MACE-MPA-0 (machine-learned potential) gives K2NaBi (F-43m) a ΔH<sub>f</sub> of -0.36 eV/atom.

EV93 predicts that monoclinic Cu<sub>2</sub>CdSiSTe<sub>2</sub>Se (No. 8) (remark: doubtful) has an average ε<sub>∞</sub> of 9.120 and a polarization-averaged long-wavelength refractive index of 3.020.

hybrid DFT (HSE06) predicts that orthorhombic V<sub>2</sub>Al (No. 63) (at 9 GPa) has a theoretical band gap of 0.00 eV.

r2SCAN+D3(BJ) predicts that rhombohedral Cs<sub>3</sub>NbSeTe<sub>3</sub> (No. 160) has a directionally averaged hole effective mass (harmonic mean) of 1.212 m_e.

r2SCAN+D3(BJ)-ATM predicts that Ca3LaY3O9 (R3) (remark: doubtful: it includes the strain energy of another functional's geometry) has a ΔH<sub>f</sub> of -3.51 eV/atom.

DFT-PBEsol gives rhombohedral LaAl<sub>4</sub>AgS<sub>8</sub> (No. 160) an average electron effective mass of 0.35 m_e.

MACE-MPA-0 (machine-learned potential) gives tetragonal BaCa<sub>2</sub>LaCu (No. 123) a cell volume per atom of 38.6 Å^3/atom.

DFT (LDA) predicts that rhombohedral Zr<sub>2</sub>Pt<sub>3</sub>In<sub>2</sub> (No. 166) has an electronic density of states near the Fermi level (within about 0.2 eV) of 0.592 states/eV per atom.

hybrid DFT (HSE06) gives GaB3As3Sb (P3m1) (remark: without LO-TO splitting) a highest phonon wavenumber at q = 0 (without LO–TO splitting) of 678 1/cm.

hybrid DFT (HSE06) gives LiBiH6 (P312) a ΔH<sub>f</sub> of 0.51 eV/atom.

MACE-MPA-0 (machine-learned potential) predicts that orthorhombic Nb<sub>2</sub>Ir<sub>3</sub> (No. 71) has a Hill shear modulus of 95.67 GPa, a Hill-averaged Young's modulus of 254.0 GPa, a Poisson's ratio from the Hill-averaged bulk and shear moduli of 0.328, a longitudinal wave velocity of the polycrystalline aggregate of 4.836 km/s, a shear sound speed (polycrystalline) of 2.448 km/s and a Θ<sub>D</sub> (elastic) of 325.2 K.

hybrid DFT (HSE06) gives PdB (Cmcm) a theoretical band gap of 0.00 eV.